When Mo3Se2S2 in C2/m is calculated with PBEsol, the E_f is -0.60 eV per atom.
We ran r2SCAN+D3(BJ) on 2H-niobium diselenide in P63/mmc, No. 194 (+2% uniaxial strain along [11-20]) and found that its mean transverse normal strain is -0.514 %.
We ran PBEsol on monoclinic silver carbonate and found that its conduction-band effective mass is 0.78 m_0.
We ran rVV10 on HfTiS2Se2 in Cm and found that its lowest Γ-point phonon frequency excluding acoustic modes (imaginary reported as negative) is -44.44 cm⁻¹.